First-principles data

With r2SCAN+U, we obtain for Ba3FeGe5O14 (C2, No. 5) a net magnetization of 0.2 μB per atom.

Calculations on UTe2Br2 (P-1, No. 2) with r2SCAN+rVV10 yield a net magnetization of 0.0 μB per atom.

With r²SCAN, we obtain for Ba3MgRh2O9 (P-3m1, No. 164) a net magnetization of 0.0 μB per atom.

With r2SCAN+U, we obtain for NaNi2NpO6 (R3) a net magnetization of 0.0 μB per atom.

With r²SCAN, we obtain for Ba3Rh2O7 (I4/mmm) a net magnetization of 0.0 μB per atom.

Calculations on Ba2Sr6Ag (Fm-3m) with r²SCAN yield a net magnetization of 0.0 μB per atom.

Calculations on MgV2Co3Sb3 (Cc) with r²SCAN yield a net magnetization of 0.0 μB per atom.

Calculations on In2CrTeO8 (Cmmm) with r²SCAN yield a net magnetization of 0.0 μB per atom.